Simulation summary

compound & space group & case & method & electron work function [eV] \\
\hline
HfPd intermetallic & No. 63 & (110) surface & r2SCAN meta-GGA & 4.30 \\
WRu2 & I41/amd & (112) surface & r2SCAN meta-GGA & 4.39 \\
SrRhAl$_4$Si$_2$ (strontium rhodium aluminum silicide) & No. 123 & (001) surface & r2SCAN meta-GGA & 2.32 \\
Nd$_5$Co$_2$O$_{12}$ (neodymium cobalt oxide) & No. 12 & (11-2) surface & r2SCAN meta-GGA & 5.25 \\
ZrTiAs (zirconium titanium arsenide) & No. 139 & (112) surface & r2SCAN meta-GGA & 3.79 \\
TiVTc2 & Fm-3m & (221) surface & r2SCAN meta-GGA & 4.01 \\
ZrGa$_2$ intermetallic & No. 65 & (311) surface & r2SCAN meta-GGA & 4.23 \\
Ti$_2$ZnO (titanium zinc oxide) & No. 63 & (001) surface & r2SCAN meta-GGA & 3.58 \\
La$_5$Sb$_4$Te(010) slab & No. 71 & - & r2SCAN meta-GGA & 3.32 \\
TbNi2Ge2 & I4/mmm & (116) surface, no spin & r2SCAN meta-GGA & 4.06 \\
cubic Laves phase Ir$_2$Nd(100) slab & - & - & r2SCAN meta-GGA & 3.69 \\
Ta$_5$W$_3$ intermetallic & No. 123 & (214) surface & r²SCAN+rVV10 & 4.11 \\
Fe$_3$Co intermetallic & No. 123 & (111) surface & RPBE & 4.56 \\
Sc3Ag4Al4 & Immm & (001) surface & DFT-LDA & 3.97 \\
CoSn2 & I4/mcm & (332) surface & r2SCAN meta-GGA & 4.42 \\
Sr$_2$Pd$_3$As$_3$ (strontium palladium arsenide) & No. 71 & (112) surface & r2SCAN meta-GGA & 3.62 \\
NbMoC (niobium molybdenum carbide) & No. 43 & (120) surface & r2SCAN meta-GGA & 4.36 \\
Dy$_2$Ta$_3$Ge$_4$ (dysprosium tantalum germanide) & No. 14 & (110) surface & r2SCAN meta-GGA & 2.99 \\
LuFe2Co & R-3m & (10-14) surface & r2SCAN meta-GGA & 3.40 \\
cubic Laves phase W$_2$Zr(311) slab & - & - & r2SCAN meta-GGA & 3.93 \\
Sc$_4$HgS$_2$ (scandium mercury sulfide) & No. 63 & (130) surface & r²SCAN+rVV10 & 3.49 \\
Cu2SBr & I-42d & (100) surface & r²SCAN+rVV10 & 6.04 \\
Zr$_2$CoP (zirconium cobalt phosphide) & No. 11 & (111) surface & r²SCAN+rVV10 & 4.05 \\
CsCl-type CuSc(110) slab & - & - & r²SCAN+rVV10 & 3.70 \\